Computed values

Crystal & Space group & System & Theory & Remark & Result \\
\hline
Sn3S4Se2 & Cm & - & PBE+D3(BJ) & - & m$_{h}$* (harmonic average over directions) 1.116 m₀ \\
W2Mo2SeSTe6 & Cm, #8 & - & optB88-vdW & doubtful: the gap is so narrow that the bands may be inverted & m$_{h}$* (harmonic average over directions) 0.620 m₀ \\
monoclinic WMoS$_{2}$Se$_{2}$ & Cm & 2D form, 1 layer & r2SCAN+D3(BJ) & doubtful & m$_{h}$* (harmonic average over directions) 0.525 m₀ \\
hexagonal WS$_{2}$ & P6$_{3}$/mmc & 2D form, 1 layer & LDA & - & m$_{h}$* (harmonic average over directions) 0.417 m₀ \\
In4TeSSe2 & Cm & - & PBE+D3(BJ) & doubtful: the gap is so narrow that the bands may be inverted & m$_{h}$* (harmonic average over directions) 0.092 m₀ \\
monoclinic WMoO$_{4}$ & Cm & - & PBEsol+U & - & m$_{h}$* (harmonic average over directions) 0.486 m₀ \\
hexagonal CaMg$_{2}$S$_{3}$O$_{12}$ & P6$_{3}$/m & - & PBE & - & m$_{h}$* (harmonic average over directions) 5.397 m₀ \\
monoclinic Al$_{10}$InGaN$_{12}$ & C2/m & - & PBEsol & - & m$_{h}$* (harmonic average over directions) 0.748 m₀; shear modulus (VRH average) 194.7 GPa; E$_{VRH}$ 463.7 GPa; maximum zone-centre vibrational frequency of the computational cell 783.8 cm⁻¹; mixing energy relative to Al$_{5}$InN$_{6}$ and Al$_{5}$GaN$_{6}$ in the C2/m structure 5.577 meV atom⁻¹ \\
In2AlGaO6 & R3 & - & PBE & doubtful & m$_{h}$* (harmonic average over directions) 1.903 m₀ \\
monoclinic Sn$_{2}$GeSiC$_{2}$N$_{8}$ & Pm & - & LDA & doubtful & m$_{h}$* (harmonic average over directions) 2.074 m₀ \\
rhombohedral MoSeTe & R3m & - & LDA & - & m$_{h}$* (harmonic average over directions) 1.104 m₀ \\
monoclinic Hf$_{2}$Sn$_{2}$Se$_{3}$S$_{5}$ & Cm & - & vdW-DF-cx & doubtful & m$_{h}$* (harmonic average over directions) 0.598 m₀ \\
Ca4SnPbO8 & P2/m & - & PBE & doubtful & m$_{h}$* (harmonic average over directions) 2.504 m₀ \\
rhombohedral Ge$_{4}$SeS$_{3}$ & R3m & - & rev-vdW-DF2 & - & m$_{h}$* (harmonic average over directions) 0.214 m₀; shear modulus (VRH average) 25.93 GPa; E$_{VRH}$ 64.52 GPa; second-order elastic constant C$_{11}$ 99.61 GPa; second-order elastic constant C$_{12}$ 28.96 GPa; second-order elastic constant C$_{13}$ 28.72 GPa \\
Cd2Zn6S6TeSe & Pm & - & PBEsol & - & m$_{h}$* (harmonic average over directions) 0.303 m₀; mixing energy relative to CdZn$_{3}$S$_{3}$Se and CdZn$_{3}$S$_{3}$Te in the R3m structure 0.969 meV atom⁻¹ \\
orthorhombic Al$_{5}$PAs$_{3}$Sb & Imm2 & - & PBEsol & doubtful & m$_{h}$* (harmonic average over directions) 0.244 m₀ \\
Pb4Hf2TiSnO12 & I4mm & - & LDA & - & m$_{h}$* (harmonic average over directions) 0.583 m₀ \\
monoclinic Al$_{5}$InP$_{4}$As$_{2}$ & Cm & - & LAK & - & m$_{h}$* (harmonic average over directions) 0.426 m₀ \\
Zn2ScInAl2O8 & C2/m & - & PBEsol & - & m$_{h}$* (harmonic average over directions) 1.521 m₀; shear modulus (VRH average) 81.11 GPa; E$_{VRH}$ 210.0 GPa; maximum zone-centre vibrational frequency of the computational cell 661.7 cm⁻¹; mixing energy relative to ZnScAlO$_{4}$ and ZnInAlO$_{4}$ in the Imma structure 6.574 meV atom⁻¹; Poisson's ratio (Voigt–Reuss–Hill average) 0.295 \\
2H-SnS2 & P-3m1 & - & PBE+D3(BJ) & - & m$_{h}$* (harmonic average over directions) 0.719 m₀ \\
rhombohedral ScAlO$_{3}$ & R3c & - & PW91 & - & m$_{h}$* (harmonic average over directions) 1.106 m₀ \\
Cd3F2Br3Cl & Fmm2 & - & optB88-vdW & doubtful & m$_{h}$* (harmonic average over directions) 2.259 m₀ \\
SbPO4 & P21/m & - & PBE+D4 & - & m$_{h}$* (harmonic average over directions) 0.812 m₀ \\
Lu3AlO6 & Cm & - & PBE & doubtful & m$_{h}$* (harmonic average over directions) 1.243 m₀ \\